Formula, Space group, System, Functional, Mean nearest-neighbour (NN) spacing [angstrom], Thickness d from the bottommost to the topmost atom [angstrom], Average interlayer distance d [angstrom]
AsSBr, P21/m, "sheet, 3 layers", HSE06+D3, 2.433, 16.38, 6.411